Computed values

a free-standing (011) slab of polar orthorhombic (Pca21) HfO2 with 7 cation layers (polar axis ∥ c, adsorbate-free) was studied in HSE06 on r²SCAN+rVV10 geometries (remark: not checked against measurements), where its energy of the parent bulk crystal relative to the bulk monoclinic (P21/c) phase equals 72.4 meV per cation.

Within HSE06 on r²SCAN+rVV10 geometries, a free-standing (001) film of 8 cation layers cut from polar orthorhombic (Pca21) Hf0.5Zr0.5O2 (polar axis c, Hf and Zr in alternate planes, bare, faces named by its polarization as cut) (remark: not checked against measurements) is found to have an energy of the parent bulk crystal relative to the bulk monoclinic (P21/c) phase of 67.1 meV per cation.

Within r²SCAN+rVV10, a slab model of the tetragonal ZrO2 (001) surface (P42/nmc, free-standing, 4 cation layers) (each surface loses 2 O per 26 Å² cell and gains 2 F per O lost, hkl referred to a 3.6 × 3.6 × 5.2 Å cell) (remark: not checked against measurements) is found to have an energy of the parent bulk crystal relative to the bulk monoclinic (P21/c) phase of 60.9 meV per cation.